## entrance-channel complex of the gas-phase WHCl4 + BH3 → WH2Cl3 + BH2Cl exchange reaction, doublet state
ωB97X-V results
r(B–Cl) for the bond made in the reaction: 3.24 angstrom
Mayer bond order of the new B–Cl bond made by the reaction: 0.00

## an intermediate of the gas-phase ligand exchange HfCl4 + BBr3 → HfBrCl3 + BBr2Cl, singlet, with both the old and the new bonds
ωB97X-D3(BJ) results
r(B–Cl) for the bond made in the reaction: 1.87 angstrom
Mayer bond order of the new B–Cl bond made by the reaction: 0.98

## entrance-channel complex of the gas-phase WH(O)2Cl + BH3 → WH2(O)2 + BH2Cl exchange reaction, spin-zero state
ωB97X-D3(BJ) results
r(B–Cl) for the bond made in the reaction: 3.63 angstrom
Mayer bond order of the new B–Cl bond made by the reaction: 0.00